Calculated properties

With r2SCAN, we obtain for Sr3La(CN2)2F5 (space group Cm) an electronic part of the relative permittivity (εel) of 3.06, an ε0 − ε∞ of 8.12, an optical refractive index of 1.75, an optical birefringence of 0.205, a sub-bandgap reflectance of 0.074 and an electronic dipole polarizability of 20.9 Å³ per formula unit.
With r2SCAN, we obtain for MgPt₅P (space group P4/mmm) a centroid of the Mg-projected phonon DOS of 261 cm^-1, a centroid of the Pt-projected phonon DOS of 118 cm^-1 and a centroid of the P-projected phonon DOS of 292 cm^-1.
Calculations on CaMg₂ZnF₈ (space group Cmmm) (at 300 K) with r2SCAN yield a lattice thermal conductivity κL of an individual 100 nm crystallite along the a axis of 5.3 W/(m·K), a κL ∥ b (within one 100 nm grain) of 4.0 W/(m·K) and a lattice contribution to the thermal conductivity along c within one grain of size 100 nm of 6.2 W/(m·K).
With r2SCAN, we obtain for 6H-perovskite Ba₃HoRu₂O₉ a one-dimensional rms displacement of Ba atoms at 0 K of 0.038 Å, a one-dimensional rms displacement of Ho atoms at 0 K of 0.028 Å, a one-dimensional rms displacement of Ru atoms at 0 K of 0.030 Å and a one-dimensional rms displacement of O atoms at 0 K of 0.061 Å.
With r2SCAN, we obtain for Y₃Co₃Si₇ (space group Amm2) a phonon energy at which the cumulative resistivity at 77 K reaches 50% of its total of 8.8 meV.
With r2SCAN, we obtain for AgScHfS4 (space group Imma) (at 300 K) a percentage ratio of third-order to harmonic forces under classical thermal sampling of 20, a percent of heat-carrying phonon scattering due to four-phonon processes of 9 and a 100 × κC/(κP + κC) of 7.
With r2SCAN, we obtain for olivine Mn₂GeS₄ (at 600 K) a percentage ratio of third-order to harmonic forces under classical thermal sampling of 26, a percent of heat-carrying phonon scattering due to four-phonon processes of 14 and a 100 × κC/(κP + κC) of 27.
Calculations on ordered inverse spinel Mn₂TiO₄ (at 300 K) with r2SCAN+U yield a lattice thermal conductivity κL of an individual 100 nm crystallite along the a axis of 3.8 W/(m·K), a κL ∥ b (within one 100 nm grain) of 3.8 W/(m·K) and a lattice contribution to the thermal conductivity along c within one grain of size 100 nm of 3.9 W/(m·K).
Calculations on Ca₂MgSe₃ (space group Immm) with HSE06 yield an electronic part of the relative permittivity (εel) of 5.31, an optical refractive index of 2.30, an optical birefringence of 0.004, a sub-bandgap reflectance of 0.156 and an electronic dipole polarizability of 20.5 Å³ per formula unit.
Calculations on Ca2YVO6 (space group P21/c) with r2SCAN yield a strongest infrared line wavenumber of 166 cm^-1, an integrated intensity of the strongest infrared absorption band of 2072 km/mol, a total infrared absorption intensity of 16265 km/mol and a highest polar LO phonon frequency of 718 cm^-1.
Calculations on ordered ZnSn₀.₅Ge₀.₅N₂ (space group Pmn2₁) (at 300 K) with r2SCAN yield a lattice thermal conductivity κL of an individual 100 nm crystallite along the a axis of 14 W/(m·K), a κL ∥ b (within one 100 nm grain) of 11 W/(m·K) and a lattice contribution to the thermal conductivity along c within one grain of size 100 nm of 14 W/(m·K).
With r2SCAN+rVV10, we obtain for Cs₃Lu₂Cl₉ (space group R3̄c) (at 300 K) an upper cut-off frequency enclosing 50% of the integrated spectral thermal conductivity κ(ω) of 22 cm^-1 and an upper cut-off frequency enclosing 90% of the integrated spectral thermal conductivity κ(ω) of 65 cm^-1.
With r2SCAN, we obtain for Mo₃Pd₂N (space group P4₁32) a phonon cutoff frequency of 548 cm^-1, a phonon band center of 232 cm^-1, a Debye temperature from the first moment of the phonon density of states of 444 K, a largest gap in the phonon spectrum of 215 cm^-1, a zero-point energy of 43.1 meV/atom and a specific isochoric heat capacity cv at T = 298 K of 0.257 J g⁻¹ K⁻¹.
Calculations on holes in the valence band of K₂Na(NH₂)₃ (space group P4₂/m) with HSE06 + spin-orbit coupling (remark: The holes are so heavy that they may hop rather than move in bands, which the calculation assumes) yield a S (900 K, doping 1e+18 cm⁻³) of 837 uV/K, a S (900 K, doping 1e+19 cm⁻³) of 639 uV/K, a S (900 K, doping 1e+20 cm⁻³) of 441 uV/K and a S (900 K, doping 1e+21 cm⁻³) of 244 uV/K.
Calculations on conduction electrons in Mg₂HgSe₃ (space group Cc) with HSE06 + spin-orbit coupling yield a S (900 K, doping 1e+18 cm⁻³) of -422 uV/K, a S (900 K, doping 1e+19 cm⁻³) of -231 uV/K and a S (900 K, doping 1e+20 cm⁻³) of -84 uV/K.
With r2SCAN + spin-orbit coupling, we obtain for electrons in HfAuIn (space group F-43m) (remark: The undoped crystal's own electrons and holes change the coefficient by 10 μV/K or more up to 10¹⁹ per cm³ at 600 K and up to 10²⁰ at 900 K, and the second set's often at heavier doping and lower temperature too. Those values hang on the gap, and on giving electrons and holes the same relaxation time. HSE06 gives these bands a gap of 0.51 eV) a highest power factor normalised by the relaxation time at 300 K of 11 ×10¹⁰ W/(m K² s), a highest power factor normalised by the relaxation time at 600 K of 29 ×10¹⁰ W/(m K² s) and a highest power factor normalised by the relaxation time at 900 K of 52 ×10¹⁰ W/(m K² s).
Calculations on ScZr3Sn2C2 (space group P3m1) with PBEsol + spin-orbit coupling yield an EPC constant λ of 0.30, a relative contribution of the three lowest phonon branches to λ of 26 %, a Tc of 0.00 K, a Tc^aniso of 0.00 K, an electronic heat capacity coefficient renormalised by electron-phonon coupling of 9.0 mJ/(K² mol of formula units) and a N_↑(EF) + N_↓(EF) of 0.37 per eV per atom.
With r2SCAN, we obtain for ZnSnTeO₆ (space group P321) a u_rms of Zn along c at 298 K of 0.083 Å, a √⟨u_⊥c²⟩ of Zn at 298 K of 0.083 Å, a u_rms of Sn along c at 298 K of 0.065 Å, a √⟨u_⊥c²⟩ of Sn at 298 K of 0.058 Å, a u_rms of Te along c at 298 K of 0.062 Å and a √⟨u_⊥c²⟩ of Te at 298 K of 0.054 Å.
With r2SCAN, we obtain for Ag₄P₂S₇ (space group C2/c) a wavenumber shift per unit pressure of the highest-lying mode of 4.2 cm-1/GPa, a Grüneisen parameter γi of the highest-wavenumber mode of 0.25, a min. Grüneisen γ (modes ≥ 50 cm-1) of -0.1 and a volumetric elastic modulus of 33 GPa.
Calculations on Gd₂GeO₅ (space group P2₁/c) (at 600 K) with r2SCAN yield an upper cut-off frequency enclosing 50% of the integrated spectral thermal conductivity κ(ω) of 53 cm^-1 and an upper cut-off frequency enclosing 90% of the integrated spectral thermal conductivity κ(ω) of 297 cm^-1.
Calculations on ordered BeSnAs₁.₅P₀.₅ (space group C2) with r2SCAN yield a powder d_eff of 35.2 pm/V, a maximum SHG coefficient d for parallel pump and harmonic polarizations of 53.1 pm/V and a Miller's rule coefficient Δ of 0.035 pm/V.
Calculations on WMoSe4 (space group P-6m2) with r2SCAN yield a (∂Eg/∂T)_V at 300 K of -0.21 meV/K, an electron-phonon zero-point renormalization of the band gap (fixed lattice) of -34 meV and a vibrational correction to the static bandgap at 300 K without lattice expansion of -76 meV.
Calculations on ZnGaAlSe₄ (space group I4̄) with r2SCAN yield a mean energy of the longitudinal polar phonons of 33 meV.
With r2SCAN, we obtain for GaNbO4 (space group C2/m) (at 300 K) an upper cut-off frequency enclosing 50% of the integrated spectral thermal conductivity κ(ω) of 64 cm^-1 and an upper cut-off frequency enclosing 90% of the integrated spectral thermal conductivity κ(ω) of 242 cm^-1.
Calculations on Ba₃Fe₂TeO₉ (space group P6₃mc) with r2SCAN+U and HSE06 yield a static dielectric constant ε0 of 22.
Calculations on NaPdPS₄ (space group I4/mcm) (at 300 K) with r2SCAN yield a median group velocity vg of the heat carriers in the most thermally resistive direction of 1.6 km/s and a median phonon lifetime (heat-carrying modes, minimum-κ direction) of 6.7 ps.
With r2SCAN, we obtain for AgMg2InS4 (space group I-42m) (remark: signs depend on the cell's orientation) a piezoelectric tensor component e14 of -0.27 C m⁻² and a piezoelectric tensor component e36 of -0.30 C m⁻².
Calculations on InGa2Sb3 (space group Cc) (at 300 K) with r2SCAN+rVV10 yield a phonon thermal conductivity of 13 W/(m·K), a κL (isotopically pure) of 13 W/(m·K), a lattice thermal conductivity κL for 100 nm grains of 4.8 W/(m·K), a lattice thermal diffusivity of 10 mm²/s, a CV/V of 1.31 MJ/(m³ K) and a heat-capacity-weighted anharmonic linewidth (% of frequency) of 0.65.
Calculations on NaMgAs (space group P4/nmm) (at 300 K) with r2SCAN yield a 50% quantile of the κL-weighted phonon frequency distribution for a 100 nm grain size of 83 cm^-1 and a 90% quantile of the κL-weighted phonon frequency distribution for a 100 nm grain size of 273 cm^-1.
With r2SCAN, we obtain for AgSn2(PO4)3 (space group R-3c) (remark: has imaginary modes) a softest phonon mode frequency (negative if unstable) of -68 cm^-1, a phonon cutoff frequency of 1261 cm^-1 and a highest zone-centre LO frequency of 1261 cm^-1.
Calculations on BaP (space group P6̄2m) (at 300 K) with r2SCAN+rVV10 yield a lattice thermal conductivity κL of an individual 100 nm crystallite along the a axis of 1.6 W/(m·K), a κL ∥ b (within one 100 nm grain) of 1.6 W/(m·K) and a lattice contribution to the thermal conductivity along c within one grain of size 100 nm of 1.8 W/(m·K).
With HSE06 + spin-orbit coupling, we obtain for conduction electrons in Ca₃SbAs (space group Pmmn) a S (600 K, doping 1e+18 cm⁻³) of -583 uV/K, a S (600 K, doping 1e+19 cm⁻³) of -390 uV/K, a S (600 K, doping 1e+20 cm⁻³) of -226 uV/K and a S (600 K, doping 1e+21 cm⁻³) of -93 uV/K.